Computed values

Task: estimate the RPBE//r²SCAN+rVV10 result for the etch step (*O)SiF3 + HF(g) → *OH + SiF4(g) (HF breaking the last Si-O back bond, with a neighbouring group of the surface as the proton's relay; once the site has reacted with 2 HF) on α-quartz SiO2(10-10) with 7.6 vicinal silanols per nm² (1.31 nm² cell) (remark: r2SCAN+rVV10 missed its lab check on barriers; a higher saddle may lie on the way; other bonds change too; the saddle covers only a later part of the step; the saddle covers only part of the step).
Answer: reverse barrier (from the adsorbed products) 1.04 eV

Task: estimate the PBEsol on HSE06 geometries result for Lu on Hf's site next to Y on Hf's site in monoclinic HfO2 in P21/c (charge -1, spin 1/2, about C1 symmetry, nucleus: Lu with 7 O at 2.16 to 2.29 Å, part of the defect, 2.24 Å from the atom with the most spin) (remark: this charge is never the stable one).
Answer: net spin on the atom (in its Voronoi cell) 0.012 electrons

Q: What does r²SCAN molecular dynamics give for the recoil ejection of SiI from the surface of H-terminated Si(100)-(2×1) (initially one H per dimer atom) with 1.7 H atoms per nm² replaced by I (kick along the outward normal to the group SiI as a whole, which has 3 Si-Si bonds to the surface and whose Si lies 2.28 Å below the highest atom, 1.18 nm² cell at 0 K, one trajectory after a recoil of 31.24 eV, the departing fragment being the kicked atoms with any ligands that hung on them, less any that have broken away)?
A: The rise of the departing fragment (at 62.64 fs) is 3.55 Å and the rise of the departing fragment (at 72.18 fs) is 4.04 Å.